{"compound": "Gd7LuNi8O16", "space_group": "P-1, triclinic", "method": "HSE06", "ΔH_f [eV atom⁻¹]": -2.5}
{"compound": "Tl2ZrSeS2", "space_group": "P2_1/m, monoclinic", "method": "HSE06+D3", "ΔH_f [eV atom⁻¹]": -1.1}
{"compound": "CaPd3As2", "space_group": "C2/m, monoclinic", "method": "r2SCAN", "ΔH_f [eV atom⁻¹]": -0.8}
{"compound": "Cd4Ta2O9", "space_group": "P-3c1", "method": "HSE06", "ΔH_f [eV atom⁻¹]": -2.0}
{"compound": "ordered Hf0.25Ti0.75N", "space_group": "Pm-3m, cubic", "method": "r2SCAN", "ΔH_f [eV atom⁻¹]": -1.9}
{"compound": "Th", "space_group": "Fm-3m, cubic", "method": "r2SCAN", "ΔH_f [eV atom⁻¹]": 0.0}
{"compound": "CuAuS", "space_group": "Cmcm, orthorhombic", "method": "r2SCAN", "ΔH_f [eV atom⁻¹]": -0.2}
{"compound": "La15Ni20P20O10N", "space_group": "I4/m, tetragonal", "system": "treated as non-magnetic", "method": "r2SCAN", "ΔH_f [eV atom⁻¹]": -1.7}
{"compound": "ordered AlAs0.5P0.5", "space_group": "P-4m2, tetragonal", "method": "r2SCANh", "ΔH_f [eV atom⁻¹]": -0.7}
{"compound": "Gd3Sc5O12", "space_group": "Ia-3d, cubic", "method": "r2SCAN", "ΔH_f [eV atom⁻¹]": -3.7}
{"compound": "6H-BaFeO3", "space_group": "P63/mmc", "method": "r2SCAN+rVV10", "ΔH_f [eV atom⁻¹]": -2.3}
{"compound": "K2In2Sb3", "space_group": "P2_1/c, monoclinic", "method": "r2SCAN+rVV10", "ΔH_f [eV atom⁻¹]": -0.5}
{"compound": "ordered Mg0.8Zn0.2O", "space_group": "Cmc2_1, orthorhombic", "method": "HSE06", "ΔH_f [eV atom⁻¹]": -2.5}
{"compound": "IrAl15Bi8As8", "space_group": "C2", "method": "r2SCAN+rVV10", "ΔH_f [eV atom⁻¹]": -0.2}
{"compound": "MoSbOF9", "space_group": "P2_1/c, monoclinic", "method": "r2SCAN+rVV10", "ΔH_f [eV atom⁻¹]": -2.5}
{"compound": "ZrGe2O6", "space_group": "C2/c", "method": "r2SCAN", "ΔH_f [eV atom⁻¹]": -2.4}
{"compound": "BiNb2O6F", "space_group": "Imma, orthorhombic", "method": "r2SCAN+rVV10", "ΔH_f [eV atom⁻¹]": -2.6}
{"compound": "AuPSe", "space_group": "Pnma, orthorhombic", "method": "r2SCAN", "ΔH_f [eV atom⁻¹]": 0.0}
{"compound": "Sr23Ni24GaO72", "space_group": "P1, triclinic", "method": "PBEsol", "ΔH_f [eV atom⁻¹]": -1.7}
{"compound": "Ta2Au", "space_group": "P42/mnm", "method": "r2SCAN", "ΔH_f [eV atom⁻¹]": -0.1}
{"compound": "monoclinic Gd2Mo3O12", "method": "r2SCAN", "ΔH_f [eV atom⁻¹]": -2.7}
{"compound": "Hf2GaC", "space_group": "P6_3/mmc, hexagonal", "method": "r2SCAN", "ΔH_f [eV atom⁻¹]": -0.8}
{"compound": "AuIn24As7Se48", "space_group": "P1", "system": "no spin", "method": "r2SCAN+rVV10", "ΔH_f [eV atom⁻¹]": -0.5}
{"compound": "Hg2TeO5", "space_group": "Pna2_1, orthorhombic", "method": "r2SCAN", "ΔH_f [eV atom⁻¹]": -0.8}
{"compound": "WMo2O8", "space_group": "P-3m1, trigonal", "method": "r2SCAN+rVV10", "ΔH_f [eV atom⁻¹]": -2.1}
{"compound": "Ta3In", "space_group": "Fm-3m", "method": "r2SCAN", "ΔH_f [eV atom⁻¹]": 0.2}
{"compound": "Al6C3N2", "space_group": "R-3m", "method": "HSE06", "ΔH_f [eV atom⁻¹]": -0.6}
{"compound": "Cu16In7SbO32", "space_group": "C2, monoclinic", "method": "r2SCAN+U", "ΔH_f [eV atom⁻¹]": -1.1}
{"compound": "BaAl2Ti2O8", "space_group": "C2/c, monoclinic", "method": "r2SCAN", "ΔH_f [eV atom⁻¹]": -3.3}
{"compound": "NaTc3P2", "space_group": "C2/m, monoclinic", "method": "r2SCAN", "ΔH_f [eV atom⁻¹]": -0.4}
{"compound": "Y4InN3", "space_group": "P6_3/mmc, hexagonal", "method": "r2SCAN+rVV10", "ΔH_f [eV atom⁻¹]": -1.7}
{"compound": "Sr8As5I", "space_group": "I-4", "method": "r2SCAN+rVV10", "ΔH_f [eV atom⁻¹]": -1.5}